We ran MACE-MPA-0 (machine-learned potential) on CuHg2TlTe4 (space group Cm) and found that its bulk modulus is 35 GPa.

We ran r2SCAN+D4 on the beryllium zinc telluride BeZnTe2 (space group #31) and found that its calculated band gap is 2.28 eV.

We ran HSE06 hybrid DFT on the tantalum silicide Ta2Si (space group #164) ((10-10) plane strained biaxially by -3%, remaining dimensions unchanged) and found that its calculated band gap is 0.00 eV. Measurements on unstrained Ta2Si (I4/mcm) find a band gap of 0 eV (metallic, no gap).

When ordered Cd0.25Hg0.5Zn0.25Te (space group #156) is calculated with v2-sregTM, the calculated band gap is 0.20 eV.

We ran DFT (PBEsol) on Pb4SnS4Se (space group R3m) (remark: doubtful: the gap is so narrow that the bands may be crossed or inverted) and found that its calculated band gap is 0.04 eV.

When the iron nickel antimonide FeNiSb (space group #189) is calculated with DFT (PBEsol) (remark: not the ground state), the bulk modulus is 141 GPa.

When Ba2CuAgCd2S5 (space group Cm) is calculated with PET-OMAD-S+D3(BJ) (machine-learned potential), the shear modulus (Hill average) is 23.66 GPa, the Young's modulus (Hill average) is 61.83 GPa, the highest zone-centre vibration of the computed cell is 312.1 cm⁻¹, the energy of mixing from Ba2Cu2Cd2S5 and Ba2Ag2Cd2S5 in the C2/m structure is -0.244 meV/atom, the Poisson's ratio (Hill average) is 0.307 and the longitudinal speed of sound in a polycrystal is 3.820 km/s.

We ran r2SCAN+SOC on the strontium iridium copper carbide Sr2IrCuC (space group #123) and found that its formation energy is -0.15 eV/atom.

We ran r2SCAN meta-GGA on the indium phosphide InP (shear strain of +1.2% between the [110] and [001] directions) and found that its energy relative to the unstrained cell is 0.543 meV/atom and its shear stress is 0.558 GPa.

We ran MACE-MPA-0 (machine-learned potential) on GaAl4P5 (space group I-4m2) and found that its elastic constant C44 is 60.43 GPa, its Poisson's ratio (Hill average) is 0.296, its Vickers hardness (empirical estimate) is 6.596 GPa, its longitudinal speed of sound in a polycrystal is 7.524 km/s, its transverse speed of sound in a polycrystal is 4.050 km/s and its elastic Debye temperature is 490.0 K.

When InGaAs2O8 (space group C2) is calculated with HSE06 hybrid DFT, the calculated band gap is 4.81 eV.

We ran DFT (PBEsol) on ZrNiAs (space group P63/mmc) and found that its density of states within about 0.2 eV of the Fermi level is 0.652 states/eV per atom, its shear modulus (Hill average) is 80.36 GPa, its Young's modulus (Hill average) is 207.7 GPa, its elastic constant C11 is 310.9 GPa, its elastic constant C12 is 163.9 GPa and its elastic constant C13 is 99.78 GPa.